Simulation summary

a single Ir adatom at a B step (with a triangular microfacet) of Au(111) | transition-state theory on PBEsol with r2SCAN+rVV10's prefactor (remark: the same calculation in r2SCAN+rVV10 missed its lab check on barriers; the adatom is metastable, as it's lower once it enters or rearranges the surface; functionals disagree on its spin) | rate per path of descending the step by a hop (25 °C): 190 s⁻¹ | rate per path of descending the step by a hop (100 °C): 20000 s⁻¹ | rate per path of descending the step by a hop (250 °C): 3.9e+06 s⁻¹ | rate per path of descending the step by a hop (400 °C): 7.3e+07 s⁻¹
hydroxylated α-Al2O3 (0001) facet with bridge-bonded OH at a surface concentration of 15.3/nm², C atom (bonded to 2 H, C and Al; one of 3 alike) of intact adsorbed Al(iBu)3, surface concentration Γ = 0.73 nm⁻² | HSE06 ΔSCF on r2SCAN+rVV10 geometries (remark: its lab check passed, but had no case like this) | core-level C 1s binding energy (from the vacuum level of the adsorbate-free surface, calibrated to one measured line): 287.32 eV
amorphous In-Ga-Zn oxide (In:Ga:Zn = 2:1:1), Zn atom (bonded to 4 O; 3.88 Å from the defect) at an O vacancy with one H 2.1 Å away (charge -1; as H on metal; the missing O was bonded to 2 In and 1 Ga; the metals nearest to the vacant site are Ga at 1.5 Å, In at 1.7 Å, In at 2.3 Å, Ga at 3.8 Å and In at 3.9 Å) | r²SCAN (remark: such values missed their lab check; a learned potential made the glass; metals trap two of the electrons, and in HSE06 such forms are almost never as stable as charge +1) | quadrupole coupling C_Q of ⁶⁷Zn: 15.1 MHz | field-gradient asymmetry η: 0.87
wet-chemical scission of the scandium silicate model compound Sc(OH)2(H2O)–OSi(OH)3 at its Sc–O bond by aqueous H2O2 along a pathway that conserves the O–O bond, 3 extra explicit H2O, [etchant] = 1 M, incoming ligand coordinates to the metal first | PBE0-D3(BJ)/SMD//B3LYP-D4 (remark: this method missed its lab check; the metal has fewer neighbors than in many solids, so may react far more easily than its film; the metal may hold too few waters; ωB97M-V's barriers on metals are below measured ones; forms with a further bridge, which can be much lower, were left out) | Gibbs energy barrier at 25 °C (largest rise from the reactants or any minimum reached first, even off the path): 42.8 kJ/mol | log10 of the Eyring rate per bond in s⁻¹ (25 °C, 1 mol/L of etchant): 5.3
ferroelectric orthorhombic HfO2, Ti substitutional on Hf, charge -1, spin 1/2, about C1 symmetry, nucleus: Ti with 7 O at 2.03 to 2.39 Å, part of the defect and with the most spin | r2SCAN on HSE06 geometries (remark: transition-metal guests' couplings missed their lab check; the electron may be partly the host's own; the orbital term is left out, and may be large; in a test radical the isotropic part was over 25% off the all-electron value) | axial ⁴⁷Ti hyperfine coupling b (A∥ = a + 2b): 16.6 MHz
the gas-phase abstraction Ta(N(CH3)2)5 + CH3 → Ta(CH3NCH2)(N(CH3)2)4 + CH4 | ωB97X-D3(BJ) | Hirshfeld charge on the Ta in the first product: 0.73 e | C-H distance (new bond in the second product): 1.10 Å | C-H Mayer bond order (new bond in the second product): 1.00 | Hirshfeld charge on the C in the second product: -0.17 e
solid V(C11H21Si2)2 (C11H21Si2 has SMILES C[Si](C)(C)c1cc[c-]([Si](C)(C)C)c1), molecular crystal, SG C2/c, 2 f.u./primitive cell | r2SCAN-D4//rev-vdW-DF2 (remark: the same calculation in rev-vdW-DF2 missed its lab check on differences between like compounds; melting and decomposition are ignored; this method overstates metal-organics' vapor pressures, on average over tenfold) | log10 of the vapor pressure in Pa (25 °C): -1.2 | log10 of the vapor pressure in Pa (100 °C): 2.7 | log10 of the vapor pressure in Pa (150 °C): 4.5 | log10 of the vapor pressure in Pa (200 °C): 6.0 | sublimation temperature at a vapor pressure of 1 Torr: 360 K
adsorbate layer of CH3O on NiAl(100) with Al termination, surface cell area 1.0 nm² | r2SCAN+rVV10//rev-vdW-DF2 (remark: not checked against measurements) | mean formation energy per adsorbate (10.0 per nm², against CH4(g), H2O(g) and H2(g)): -0.43 eV | mean formation energy per adsorbate (11.0 per nm², against CH4(g), H2O(g) and H2(g)): -0.24 eV | mean formation energy per adsorbate (12.1 per nm², against CH4(g), H2O(g) and H2(g)): -0.06 eV
the reaction (CH3)2NNH2* → CH3N(CH2)NH2* + H* on Rh(111) precovered with 1.9 (MeCp) per nm², 1.57 nm² cell | harmonic transition-state theory on rev-vdW-DF2 (remark: this method missed its lab check on clean surfaces' barriers; may be too fast, as any rise to the separated fragments isn't counted) | log10 of the forward rate constant in s⁻¹ (200 °C): 6.6 | log10 of the forward rate constant in s⁻¹ (300 °C): 7.7 | log10 of the forward rate constant in s⁻¹ (400 °C): 8.4
gas-phase oxidative-addition pathway from Ru(CH2CHCHCH2)(CO)2 + HBr to RuH(CH2CHCHCH2)Br(CO)2 | PBE0-D3(BJ)//ωB97X-D3(BJ) (remark: the same calculation in ωB97M-V missed its lab check on transition metals' reaction enthalpies; a species has a lower, rearranged form) | reaction enthalpy at 298 K: -114.3 kJ/mol
adsorbed Ru monomer at a type-B step (triangular microfacet) on Hf(0001) | transition-state theory on RPBE with PBEsol's prefactor (remark: the same calculation in r2SCAN+rVV10 missed its lab check on barriers; the adatom is metastable, as it's lower once it enters or rearranges the surface; the program warned about an electronic state) | rate per path of descending the step by a hop (25 °C): 5.1e-18 s⁻¹ | rate per path of descending the step by a hop (100 °C): 4.7e-12 s⁻¹ | rate per path of descending the step by a hop (250 °C): 2.9e-05 s⁻¹ | rate per path of descending the step by a hop (400 °C): 0.17 s⁻¹
a single Ag adatom on Cu(110) under 1.5% of biaxial tension | transition-state theory on RPBE with r2SCAN+rVV10's prefactor (remark: not checked against measurements) | rate per path of hopping in the easiest direction (25 °C): 2.4e+08 s⁻¹ | rate per path of hopping in the easiest direction (100 °C): 1.4e+09 s⁻¹ | rate per path of hopping in the easiest direction (250 °C): 1.1e+10 s⁻¹ | rate per path of hopping in the easiest direction (400 °C): 3.3e+10 s⁻¹
the second transition state in the aqueous cleavage of the Si-O bond of Si(OH)3-OSi(OSiH3)3 (a cluster model of SiO2) by water (helped by H3PO4), 3 further explicit waters, etchant at 1 mol/L, associative path; at this point: Si-O breaks and 2 H transfers | ωB97M-V/SMD//B3LYP-D4 | Si-O Wiberg bond order (bond to the leaving group): 0.39 | intrinsic atomic orbital charge on the central Si: 1.88 e | intrinsic atomic orbital charge on the leaving O: -0.93 e
bare wurtzite ZnO(10-10), ordered monolayer of the phosphonic acid C12H11O3P (R-PO(OH)2 → RPO3H* + H*, R = biphenyl-4-yl, H* on a surface anion), 2.39 molecules/nm², 2 per cell | rev-vdW-DF2 (remark: this kind of calculation missed its lab check; such tilts were far too large; protons moved, so the layer isn't quite the equation's product) | mean tilt of the tails from the surface normal: 52.5 degrees
reaction of SiBr4 with Si2Cl6 to form SiBr3SiCl3 and SiBrCl3 in the gas phase | transition-state theory with Eckart tunneling on ωB97M-V//ωB97X-D3(BJ) (remark: not checked against measurements) | log10 of the reaction probability per collision (100 °C, high-pressure limit): -50.3 | log10 of the reaction probability per collision (200 °C, high-pressure limit): -40.9 | log10 of the reaction probability per collision (300 °C, high-pressure limit): -34.8 | log10 of the reaction probability per collision (400 °C, high-pressure limit): -30.4
(100)-oriented Si0.5Ge0.5 in the 2×1 dimer reconstruction with one chemisorbed H at every dimer atom, Cl atom (in Cl3In; bonded to In, and to Si of the surface) of reacted InCl3 (inserted into a surface Ge-Si bond), surface concentration Γ = 0.82 nm⁻² | HSE06 ΔSCF on r2SCAN+rVV10 geometries (remark: not checked against measurements; one random arrangement of the alloy; other products may be lower) | core-level Cl 2p3/2 binding-energy shift (relative to Cl bonded to In in gaseous InCl3): -1.59 eV